formula	case	functional	remark	co-adsorption energy of both molecules before reaction (negative if bound) [eV]
β-Si3N4(0001) surface with 6.0 NH2 groups and 6.0 NH groups per nm²	etch step (*N)2(*NH)SiBr + HF(g) + H2O(g) → (*N)2(*NH)SiF + HBr(g) + H2O(g) (HF replacing Br, with H2O as the proton's relay), periodic slab with a lateral area of 1.50 nm²	RPBE//r²SCAN+rVV10	not checked against measurements; a proton is already shared or passed in the adsorbed state	-0.75